TASK run on N on O's site near the interface of amorphous Al2O3 on amorphous In3GaZn2O8, 5.3 Å into the amorphous Al2O3 from interface 1, at a site bonded to 4 Al (remark: one site in one model; shallow levels aren't counted) finished: stable charge with the Fermi level at the VBM of amorphous In3GaZn2O8 = 1 e, stable charge with the Fermi level at the CBM of amorphous In3GaZn2O8 = -1 e
HISS run on O vacancy with 2 N in place of 2 O beside it near the interface of amorphous HfO2 on amorphous In3GaZn2O8, 0.5 Å into the amorphous In3GaZn2O8 from interface 1 (remark: one site in one model; shallow levels aren't counted; involves a charge at which two N have bonded as N2 or its anion; the defect moves or rebonds away from this site) finished: stable charge with the Fermi level at the VBM of amorphous In3GaZn2O8 = 6 e